P-3m1 Ge2As2Te5(0001) on P-3m1 La2O3(0001) was studied in r2SCAN+rVV10, where its work of separation equals 0.407 J/m2, its shortest nearest-neighbour distance across the interface equals 3.57 Å and its interface dipole equals 0.0618 eV.
P312 SrGeTeO6(11-20) with a P4_2/mnm Ti2N(210) overlayer was studied in r2SCAN+rVV10 with HSE06 band edges (remark: this method failed a lab check: a barrier's change between two metals on one substrate), where its E_c − E_F at the interface equals 1.56 eV and its E_F − E_v at the interface equals 3.69 eV.
amorphous Hf0.5Ti0.5O1.71N0.19 on 4H-SiC was studied in r2SCAN with hybrid band edges (remark: a learned potential made the glass), where its valence band discontinuity ΔE_v (positive if higher in 4H-SiC) equals 1.44 eV.
Within r2SCAN+rVV10, Im-3m W(100) with a Ccce AuSn4(010) overlayer is found to have a work of separation of 2.92 J/m2, a shortest nearest-neighbour distance across the interface of 2.78 Å and a ΔΦ (AuSn4 relative to W) of -0.237 eV.
Within r2SCAN+rVV10, Pm-3m K3AuO(110) with a Fm-3m Al(111) overlayer is found to have a shortest nearest-neighbour distance across the interface of 3.49 Å and an interface dipole of 2.33 eV.
Within r2SCAN+rVV10, Pm-3m BaSnO3(110) with a Fm-3m YN(100) overlayer is found to have a work of separation of 1.27 J/m2, a shortest nearest-neighbour distance across the interface of 2.13 Å and an interface dipole of -1.03 eV.
CuPd(110) on a Ga2O3(010) (β-gallia type) substrate was studied in r2SCAN+rVV10, where its film–substrate separation equals 2.00 Å.
GaSe/MoxW1−xSe2 (x = 0.25) bilayer was studied in r2SCAN+rVV10 with HSE06 band edges, where its conduction band discontinuity ΔE_c (positive if higher in GaSe) equals 0.238 eV.
P4_2/mnm RuO2(110) with a C2/m NbAs2(20-1) overlayer was studied in r2SCAN+rVV10, where its work of separation equals 1.67 J/m2, its shortest nearest-neighbour distance across the interface equals 1.78 Å and its ΔΦ (NbAs2 relative to RuO2) equals -0.504 eV.
Pa-3 RuTe2(111) on P6_3/mmc BaAgP(0001), coincidence cell 2 was studied in r2SCAN+rVV10 with HSE06 band edges, where its valence band discontinuity ΔE_v (positive if higher in RuTe2) equals -1.13 eV and its conduction band discontinuity ΔE_c (positive if higher in RuTe2) equals -1.17 eV.
Imm2 Cu2SnTe3(101) with an Imm2 Cu2GeTe3(101) overlayer was studied in r2SCAN+rVV10, where its work of separation equals 0.764 J/m2, its shortest nearest-neighbour distance across the interface equals 2.33 Å and its ΔΦ (Cu2GeTe3 relative to Cu2SnTe3) equals 0.269 eV.
barium selenate (BaSeO4) [Pnma] was studied in r2SCAN meta-GGA, where its calculated E_g equals 4.9 eV.
Within r2SCAN+rVV10 with HSE06 band edges, F-43m ZnSe(110) on Fm-3m ThO2(110) is found to have a valence band discontinuity ΔE_v (positive if higher in ZnSe) of 2.39 eV and a conduction band discontinuity ΔE_c (positive if higher in ZnSe) of -1.30 eV.
Within r2SCAN meta-GGA, HfN4Ti4 [C2/m] is found to have an E_f of -1.8 eV/atom.
Within r2SCAN+rVV10, Pa-3 MgSe2(110) with an I4_1/amd ScVO4(101) overlayer is found to have a work of separation of 0.747 J/m2, a shortest nearest-neighbour distance across the interface of 2.07 Å and an interface dipole of -0.790 eV.
Within r2SCAN+rVV10, Fm-3m Cu(100) with a P4_2/mnm MoO2(001) overlayer is found to have a work of separation of 1.79 J/m2, a shortest nearest-neighbour distance across the interface of 1.97 Å and a ΔΦ (MoO2 relative to Cu) of -0.0465 eV.
I-42d CuInTe2(103) with a P6_3/mmc La(0001) overlayer was studied in r2SCAN+rVV10 (remark: this method failed a lab check: work of separation), where its work of separation equals 2.14 J/m2.
R-3m Bi2GeTe4(0001) with a C2/c GdNbO4(010) overlayer was studied in r2SCAN+rVV10, where its work of separation equals 0.328 J/m2, its shortest nearest-neighbour distance across the interface equals 3.17 Å and its interface dipole equals 0.143 eV.
Fm-3m Pt(111) on R-3m Bi2Se3(0001) was studied in r2SCAN+rVV10, where its shortest nearest-neighbour distance across the interface equals 2.41 Å and its interface dipole equals 0.837 eV.
Within r2SCAN+rVV10, Pb(001) on a Ta-terminated TaN(0001) (ε-TaN type) substrate is found to have a work of separation of 2.97 J/m2, a W_adh (upper limit 2 × metal surface energy) of 0.933 J/m2, a Young's contact angle of 0 degrees and a film–substrate separation of 2.08 Å.
Pm-3m KMgF3(100) with a Fm-3m Ag(100) overlayer was studied in r2SCAN+rVV10 with HSE06 band edges (remark: this method failed a lab check: a barrier's change between two metals on one substrate), where its E_c − E_F at the interface equals 3.97 eV and its E_F − E_v at the interface equals 5.83 eV.
P2_1 HfZrO4(102) [ferroelectric hafnia (210)] with a F-43m BN(110) overlayer, coincidence cell 3 was studied in r2SCAN+rVV10, where its work of separation equals 1.28 J/m2, its shortest nearest-neighbour distance across the interface equals 1.50 Å and its interface dipole equals 2.31 eV.
Within r2SCAN+rVV10, Fm-3m Ni(111) with an Im-3m Mo(111) overlayer is found to have a work of separation of 4.13 J/m2, a shortest nearest-neighbour distance across the interface of 2.42 Å and a ΔΦ (Mo relative to Ni) of -0.962 eV.
Within r2SCAN+rVV10, I4/mcm Cr5B3(112) with a Fm-3m LaSb(100) overlayer is found to have a work of separation of 2.45 J/m2, a shortest nearest-neighbour distance across the interface of 2.36 Å and a ΔΦ (LaSb relative to Cr5B3) of -1.26 eV.